| compound | symmetry | case | functional | result | experiment |
|---|---|---|---|---|---|
| trigonal Lu8B18O27Cl24 | P3 | - | r²SCAN+rVV10 | atomic volume 18 Å3/atom | - |
| CsV3Pb4Bi | P6/mmm | - | DFT (r2SCAN) | density 8.19 g/cm3; cohesive energy 3.15 eV atom⁻¹; total density of states (TDOS) at EF 0.461 per eV per atom | - |
| trigonal Ge2As2Te5 | P-3m1 | - | r²SCAN+D4 | density 6.28 g/cm3; decomposition energy (negative if stable) 35 meV atom⁻¹ | density = 6.3 g/cm³ (trigonal, X-ray density) |
| K2Zr(BO3)2 | R-3m | - | r²SCAN+rVV10 | K0 85 GPa | - |
| CsAu2As | P4/nmm | - | DFT (r2SCAN) | density 8.14 g/cm3; decomposition energy (negative if stable) 21 meV atom⁻¹; cohesive energy 3.03 eV atom⁻¹ | - |
| tetragonal NeSrTa2O6 | P4/mmm | - | hybrid DFT (HSE06) | atomic volume 12 Å3/atom | - |
| triclinic Hg2O | P-1 | - | hybrid DFT (HSE06) | theoretical smallest valence-to-conduction band separation at the same k-point 1.75 eV | - |
| orthorhombic Rb2Pt3Se4 | Fmmm | - | DFT (r2SCAN) | E_form -0.8 eV atom⁻¹ | - |
| RbCrBr3 | C2/c | - | r²SCAN+rVV10 | E_form -1.4 eV atom⁻¹ | - |
| B4C | R-3m | - | r²SCAN+rVV10 | atomic volume 16 Å3/atom | - |
| Rb3CrI5Cl | Pm | - | r²SCAN+rVV10 | density 4.05 g/cm3; decomposition energy (negative if stable) 62 meV atom⁻¹; cohesive energy 2.84 eV atom⁻¹ | - |
| CrThI4Br2 | Immm | - | r²SCAN+U | atomic volume 54 Å3/atom | - |
| Li2Pd2Sn | R3m | compare: mixture | RPBE against the same mixture | ΔE_RPBE vs. competing-phase mixture 15 meV atom⁻¹ | - |
| rock-salt SnTe | Fm-3m | - | PBEsol, quasi-harmonic to first order | direction-averaged linear CTE at 300 K from PBEsol 19.8 ppm/K; average Grüneisen parameter at 300 K (PBEsol) 2.11; PBEsol temperature derivative of pressure at constant volume at 300 K 2.76 MPa/K | linear thermal expansion coefficient = 21.3 10⁻⁶/K (298 K) |
| rhombohedral ThOCl | R-3m | - | r²SCAN+rVV10 | atomic volume 22 Å3/atom | - |
| triclinic Ba2H3PO4(HPO3)2 | P1 | - | DFT (r2SCAN) | E_form -2.1 eV atom⁻¹ | - |